First-principles data

GaK3O3 (C2/m), temperature: 300 K; r²SCAN; lattice thermal conductivity κL in the a direction: 1.8 W m⁻¹ K⁻¹; lattice contribution to the b-axis thermal conductivity: 1.1 W m⁻¹ K⁻¹; lattice thermal conductivity along the c axis: 1.3 W m⁻¹ K⁻¹
pseudowollastonite-type BaGeO3 (C2/c), temperature: 600 K; r²SCAN; lattice contribution to the thermal conductivity: 1.3 W m⁻¹ K⁻¹; lattice thermal conductivity without isotope scattering: 1.3 W m⁻¹ K⁻¹; κL at 100 nm grain size: 1.1 W m⁻¹ K⁻¹; thermal diffusivity α (lattice only): 0.63 mm²/s; heat capacity at constant volume (Cv): 2.10 MJ/(m³ K); mode-heat-capacity-weighted average anharmonic linewidth as a percentage of frequency: 6.8